First-principles data

crystal & space group & functional & result \\
\hline
OsCdCa$_2$O$_6$ & R3 & DFT-HSE06 & theoretical E$_g$ 1.00 eV \\
NaTlHfF6 & P-31c & DFT-r2SCAN & electron band mass 0.77 m₀ \\
sanguite (potassium copper trichloride) & - & DFT-r2SCAN & electron band mass 17.00 m₀ \\
Nb2IrGa & Pmmm & DFT-r2SCAN & formation energy per atom -0.50 eV/atom \\
C$_{21}$H$_{12}$OS$_2$ & P2/c & r2SCAN+rVV10 & O-site V$_{zz}$ -17.3 ×10²¹ V/m²; (V$_{xx}$ − V$_{yy}$)/V$_{zz}$ at the O site 0.24; size of the O NMR quadrupolar coupling C$_Q$ 10.7 MHz; highest O NQR frequency 3.19 MHz; S-site V$_{zz}$ 16.2 ×10²¹ V/m²; (V$_{xx}$ − V$_{yy}$)/V$_{zz}$ at the S site 0.39 \\
FeCr$_2$C$_2$ & Cmcm & DFT-r2SCAN & per-atom electron population of the occupied Cr(3d) states 5.1; chromium 3d band centre (filled states only, Fermi level at zero) -2.81 eV; per-atom electron population of the occupied Fe(3d) states 6.6; iron 3d band centre (filled states only, Fermi level at zero) -3.03 eV; per-atom electron population of the occupied C(2p) states 3.3; carbon 2p band centre (filled states only, Fermi level at zero) -5.16 eV \\
Y8Cu & P-62m & DFT-r2SCAN & logarithmic volume derivative of the magnetic moment 1.28; bulk modulus (K) 43.7 GPa \\
V2RhC & R3m & DFT-r2SCAN & lightness (L*) 84; CIELAB a* 0.00; b* 2; metric chroma C*$_{ab}$ 2 \\